HSEsol run on TiV3 in Cmcm, (001) surface, 6.3 Å film finished: near-Fermi-level density of states (DOS, window half-width ≈ 0.2 eV) = 0.764 states/eV per atom